Computed values

| Crystal | System | Method | Remark | Segregation energy from a substitutional site in bulk Mo (negative if bound) (most stable site) [eV] |
|---|---|---|---|---|
| Ge at the Σ11 (332)[1-10] symmetric tilt grain boundary in bcc Mo | one segregated atom for every 0.93 nm² of boundary | DFT-PBEsol | the same calculation in r2SCAN missed its lab check | -0.56 |